HSE06 run on Nb3WMo8 [Immm], (001) surface, 9.5 Å film finished: calculated bandgap energy = 0.00 eV